Computed values

Calculations on (Nd, Al) co-substituted perovskite CaTiO3 (4 Nd on Ca sites and 4 Al on Ti sites per 8 formula units) (1 SQS cell, unstressed, sp. gr. P1, apc ≤ bpc ≤ cpc, monodomain, 0 K, const. strain) with LDA (remark: the same calculation in r2SCAN+rVV10 missed its lab check; the perovskite cell's tilts and polarity may come from its cation order; the cell is polar, so this may be a frozen ferroelectric's response; r2SCAN+rVV10 overestimates undoped CaTiO3's permittivity) yield a lowest principal static k-value of 30.6, a median eigenvalue of the static permittivity tensor εs of 37.7 and a static dielectric constant εs (largest principal component) of 39.0. With LDA, we obtain for Zr-site-substituted SrZrO3 in the perovskite structure (1 Ce per 8 f.u.) (unstressed P-1 cell, pseudocubic setting a ≤ b ≤ c, monodomain, constant strain, 0 K) (remark: the same calculation in r2SCAN+rVV10 missed its lab check) a lowest principal static k-value of 30.6, a median eigenvalue of the static permittivity tensor εs of 31.9 and a static dielectric constant εs (largest principal component) of 39.8. With r2SCAN+rVV10 with PBEsol's Born charges and ε∞, we obtain for a Ruddlesden-Popper Sr4Ti3O10 supercell (2 f.u.) in which Pb replaces 2 of the Sr atoms (most stable ordering found, relaxed to zero stress, space group P-1, a ≤ b in the undistorted Ruddlesden-Popper cell, single domain at 0 K, clamped lattice) (remark: this method missed its lab check; functionals disagree on whether it's polar) a lowest principal static k-value of 82.5, a median eigenvalue of the static permittivity tensor εs of 261 and a static dielectric constant εs (largest principal component) of 458. With PBEsol, we obtain for perovskite CaTiO3 with 1 Ga for Ti and 1 Ta for Ti in 8 formula units (lowest arrangement found, stress-free, space group P1, pseudocubic axes a ≤ b ≤ c, single domain at 0 K and fixed strain) (remark: the same calculation in r2SCAN+rVV10 missed its lab check; a very soft mode makes the permittivity uncertain along one axis; functionals disagree over twofold along one direction; the cell is polar, so this may be a frozen ferroelectric's response; r2SCAN+rVV10 overestimates undoped CaTiO3's permittivity) a lowest principal static k-value of 96.0, a median eigenvalue of the static permittivity tensor εs of 215 and a static dielectric constant εs (largest principal component) of 461.